Simulation summary

According to HSE06, Cd5Zn2STe6 (space group Cm) has a calculated minimum direct energy gap of 1.556 eV.